Computed values

Q: What does r2SCAN give for orthorhombic Sc-Ni-Sn compound Sc₃NiSn₂ [Pnma, No. 62]?
A: The total spin moment (SOC included) is 0.67 μB per formula unit.

Task: estimate the HSE06 result for monoclinic barium cerium thorium phosphide Ba₂CeThP₄ [P2/m, No. 10].
Answer: calculated band gap Eg 0.87 eV

Task: estimate the r2SCAN result for La2Y3Co2 [C2/m].
Answer: ρλ along the worst axis 29.8 ×10⁻¹⁶ Ω m² and transport spin polarization -18 %

Q: What does r2SCAN give for orthorhombic lanthanum rhodium iridium boride La₂Rh₂Ir₃B₄ [Fmmm, No. 69]?
A: The volume-normalized absorption cross section of a small nanosphere in water (400–700 nm) is 13 μm²/μm³ and the volume-normalized absorption cross section of a small nanosphere in water (700–1350 nm) is 3.5 μm²/μm³.

Q: What does r2SCAN+rVV10 shifted to the HSE06 gap give for tetragonal MgCdGe₂As₄ [I4̄, No. 82]?
A: The ordinary index no at 589 nm (E ⊥ c) is 4.25 and the RI at 589 nm (along c) is 4.54.

Task: estimate the r2SCAN result for NaCl-type holmium arsenide.
Answer: Drude plasma energy ħΩ_p 2.04 eV, Fermi velocity vF (rms) 6.83 ×10⁵ m/s and ρ·λ 82.5 ×10⁻¹⁶ Ω m²

Q: What does r2SCAN give for tetragonal Nd-Ni-In compound NdNi₉In₂ [P4/mbm, No. 127]?
A: The density of states at the Fermi energy is 0.77 per eV per atom.

Q: What does r2SCAN give for orthorhombic Ni-Au-Sn compound NiAuSn₂ [Pmmn, No. 59]?
A: The average partial charge on nickel by Bader partitioning is -0.36 e, the average partial charge on gold by Bader partitioning is -0.71 e and the average partial charge on tin by Bader partitioning is 0.53 e.

Task: estimate the r2SCAN result for tetragonal Mg-Ir-Pd compound Mg₂IrPd [P4/mmm, No. 123].
Answer: R at λ = 450 nm 60 %, R at λ = 550 nm 64 %, R at λ = 633 nm 64 % and R at λ = 650 nm 64 %

Task: estimate the r2SCAN+U result for tetragonal calcium magnesium nickel oxide CaMg₃₀NiO₃₂ [P4/mmm, No. 123].
Answer: elastic stiffness C11 308 GPa, elastic stiffness C12 93.7 GPa, elastic stiffness C13 94.7 GPa, elastic stiffness C33 308 GPa, elastic stiffness C44 149 GPa and elastic stiffness C66 148 GPa

Task: estimate the r2SCAN+rVV10 result for Rb2CoCrSe4 [Fddd].
Answer: max. atomic-sphere spin moment ms 2.25 μB

Q: What does r2SCAN give for tetragonal Sr-Au-Al compound SrAu₂Al₂ [I4/mmm, No. 139]?
A: The elastic stiffness C11 is 118 GPa, the elastic stiffness C12 is 30.6 GPa, the elastic stiffness C13 is 64.7 GPa, the elastic stiffness C33 is 103 GPa, the elastic stiffness C44 is 16.1 GPa and the elastic stiffness C66 is 19.6 GPa.

Task: estimate the r2SCAN+rVV10 shifted to the HSE06 gap result for tetragonal Pb₅Te₄Se [I4/mmm, No. 139].
Answer: ordinary index no at 589 nm (E ⊥ c) 7.51 and RI at 589 nm (along c) 7.50

Task: estimate the r2SCAN result for orthorhombic rubidium protactinium plutonium oxide RbPaPuO₆ [Imma, No. 74].
Answer: V/N 19.4 Å^3/atom

Q: What does r2SCAN give for triclinic yttrium zirconium oxide Y₄Zr₃O₁₂ [P1̄, No. 2]?
A: The elastic stiffness C44 is 87.0 GPa, the elastic stiffness C55 is 87.1 GPa, the elastic stiffness C66 is 97.5 GPa, the elastic stiffness C14 is -8.1 GPa, the elastic stiffness C15 is 1.8 GPa and the elastic stiffness C16 is 1.8 GPa.

Task: estimate the r2SCAN result for Sr3In3Sn [C2/m].
Answer: calculated energy gap including spin-orbit interaction 0.00 eV

Q: What does r2SCAN give for triclinic SrAg₂GeSeS₃ [P1, No. 1]?
A: The bulk modulus B is 44 GPa.

Task: estimate the r2SCAN result for tetragonal lanthanum copper aluminum silicide LaCuAl₂Si [I4mm, No. 107].
Answer: bare conduction-electron plasma energy Ep 3.18 eV, smallest principal value of unscreened ħω_p 2.41 eV, lowest plasmon energy 14.31 eV, total solar absorptance of an opaque surface 41 %, fraction of daylight transmitted by a 10-nm-thick film 20 % and hyperbolic window width 0.00 eV

Task: estimate the r2SCAN result for hexagonal Ba-Zn-Sn compound BaZnSn [P6̄m2, No. 187].
Answer: density of states at the Fermi energy 0.29 per eV per atom

Q: What does r2SCAN+rVV10 give for monoclinic bismuth indium sulfide BiIn₃S₆ [P2₁/m, No. 11]?
A: The occupation n_6s per Bi atom is 1.9, the VBM-referenced center of mass of the occupied Bi 6s partial DOS is -9.82 eV, the occupation n_6p per Bi atom is 2.1, the occupation n_5s per In atom is 0.9, the VBM-referenced center of mass of the occupied In 5s partial DOS is -5.82 eV and the occupation n_5p per In atom is 1.5.

Q: What does r2SCAN+rVV10 give for monoclinic Sr₂InSbP [P2₁/m, No. 11]?
A: The volumetric mass density is 4.52 g/cm³.

Q: What does r2SCAN+U+rVV10 shifted to the HSE06 gap give for monoclinic MoO(HSO₄)(SO₄) [P2₁/c, No. 14]?
A: The RI at 589 nm (along c) is 1.83, the refractive index n along [010] at λ = 589 nm is 1.86 and the index of refraction for a-polarized light (589 nm) is 1.92.

Task: estimate the r2SCAN+U result for monoclinic strontium cerium manganese oxide Sr₂CeMnO₆ [P2₁/c, No. 14].
Answer: density-of-states mass of conduction electrons 11 mₑ, NC (300 K) 8.8e+20 per cm³, E(next same-spin CB) − E(lowest CB) 0.00 eV, mh 5.4 mₑ, density-of-states mass md* for holes 12 mₑ and hole effective density of states (Nv) at 300 K 1.1e+21 per cm³

Q: What does r2SCAN give for orthorhombic Mn-Al compound Mn₅Al [Cmmm, No. 65]?
A: The occupation n_3d per Mn atom is 5.7, the mean energy of the filled manganese 3d states measured from the Fermi level is -2.78 eV, the occupation n_3p per Al atom is 2.8 and the mean energy of the filled aluminum 3p states measured from the Fermi level is -3.29 eV.

Q: What does r2SCAN give for tetragonal zirconium palladium arsenide Zr₄PdAs [P4/mcc, No. 124]?
A: The R at λ = 450 nm is 50 %, the R at λ = 550 nm is 57 %, the R at λ = 633 nm is 58 % and the R at λ = 650 nm is 58 %.

Q: What does HSE06 give for elpasolite Cs₂KYbF₆?
A: The calculated smallest valence-to-conduction band separation at the same k-point is 6.81 eV.

Task: estimate the r2SCAN result for SrLaIn4 [Imm2].
Answer: bare conduction-electron plasma energy Ep 2.83 eV, smallest principal value of unscreened ħω_p 2.27 eV, lowest plasmon energy 11.34 eV, −Re(ε)/Im(ε) at a wavelength of 633 nm 0.10, total solar absorptance of an opaque surface 42 % and fraction of daylight transmitted by a 10-nm-thick film 22 %

Q: What does r2SCAN+rVV10 give for EuCl3·6H2O [P2/c]?
A: The shortest O–H bond length is 0.97 Å, the shortest H–Cl bond length is 2.11 Å and the shortest Eu–O bond length is 2.39 Å.

Q: What does r2SCAN give for orthorhombic scandium zinc silicide ScZnSi [Pnma, No. 62] (remark: metallic, and in good metals electrons carry most of the heat)?
A: The B/G ratio is 1.57, the longitudinal wave velocity is 6.38 km s⁻¹, the transverse speed of sound is 3.74 km s⁻¹, the average acoustic velocity is 4.15 km s⁻¹, the ΘD is 485 K and the minimal lattice thermal conductivity (k_min) is 1.2 W/m·K.

Q: What does r2SCAN give for monoclinic strontium lead titanium oxide Sr₂PbTiO₆ [P2₁/c, No. 14]?
A: The ΔE_hull is 33 meV per atom, the cohesion energy is 5.47 eV/atom, the volumetric mass density is 6.59 g/cm³ and the ΔEf with SOC is -2.636 eV/atom.

Task: estimate the r2SCAN+rVV10 result for trigonal cobalt platinum telluride CoPt₂Te₆ [P3̄1m, No. 162].
Answer: bulk modulus B 58 GPa

Task: estimate the r2SCAN result for tetragonal ThPSe [P4/nmm, No. 129].
Answer: mean interband ε″ (800–2500 nm) 2.4